WMo in P4/nmm; r2SCAN meta-GGA; absorption of a small sphere in water (400 to 700 nm) 9.4 μm²/μm³; absorption of a small sphere in water (700 to 1350 nm) 5.1 μm²/μm³
La21Mn8Sn7C12 in Fm-3m; r2SCAN meta-GGA; absorption of a small sphere in water (400 to 700 nm) 18 μm²/μm³; absorption of a small sphere in water (700 to 1350 nm) 6.3 μm²/μm³
Sr2Zn15Al2 in R-3m; r2SCAN meta-GGA; absorption of a small sphere in water (400 to 700 nm) 7.8 μm²/μm³; absorption of a small sphere in water (700 to 1350 nm) 3.1 μm²/μm³
Sc6AgAu5 in Cmmm; r2SCAN meta-GGA; absorption of a small sphere in water (400 to 700 nm) 26 μm²/μm³; absorption of a small sphere in water (700 to 1350 nm) 9.2 μm²/μm³
Y2CoGaC in P4/mmm; r2SCAN meta-GGA; absorption of a small sphere in water (400 to 700 nm) 17 μm²/μm³; absorption of a small sphere in water (700 to 1350 nm) 6.8 μm²/μm³
SrPd2As2 in P4/mmm; r2SCAN meta-GGA; absorption of a small sphere in water (400 to 700 nm) 23 μm²/μm³; absorption of a small sphere in water (700 to 1350 nm) 10 μm²/μm³
HfZr5 in P6/mmm; r2SCAN meta-GGA; absorption of a small sphere in water (400 to 700 nm) 11 μm²/μm³; absorption of a small sphere in water (700 to 1350 nm) 4.5 μm²/μm³
Au3In4 in C2/m; r2SCAN meta-GGA; absorption of a small sphere in water (400 to 700 nm) 9.9 μm²/μm³; absorption of a small sphere in water (700 to 1350 nm) 3.5 μm²/μm³